## trigonal BaCaMgCl6 (P-31c)
r2SCAN+rVV10 results
E(VB) − E(VB−1): 0.00 eV

## Rb2KYBr6 (P21/c)
r2SCAN+rVV10 results
E(VB) − E(VB−1): 0.00 eV

## tetragonal Fr3KTe2 (P-4m2)
r2SCAN+rVV10 results
E(VB) − E(VB−1): 0.05 eV

## monoclinic Ba(SCN)Cl (P21/m)
r2SCAN meta-GGA results
E(VB) − E(VB−1): 0.01 eV

## KTlMo2O8 (P-3m1)
r2SCAN meta-GGA results
E(VB) − E(VB−1): 0.00 eV

## orthorhombic AlVO4 (aluminium vanadate) (Pnc2)
r2SCAN meta-GGA results
E(VB) − E(VB−1): 0.04 eV

## WMoSe2S2 (P-6m2)
r2SCAN+rVV10 results
E(VB) − E(VB−1): 0.44 eV

## TiRuIrAl (F-43m)
r2SCAN meta-GGA results
E(VB) − E(VB−1): 0.00 eV